{"formula": "Ga6Te3Se2S", "case": "ultrathin sheet", "xc": "SCAN", "remark": "doubtful: it includes the strain energy of another functional's geometry", "mixing enthalpy ΔH_mix with respect to Ga2TeSe and Ga2TeS in the same 2D structure [meV atom⁻¹]": -1.284}
{"formula": "Ga6Te3SeS2", "case": "sheet", "xc": "PET-OMAD-S+D3(BJ) (machine-learned potential)", "remark": "doubtful: the cell and its end members may not have kept one structure", "mixing enthalpy ΔH_mix with respect to Ga2TeSe and Ga2TeS in the same 2D structure [meV atom⁻¹]": -1.873}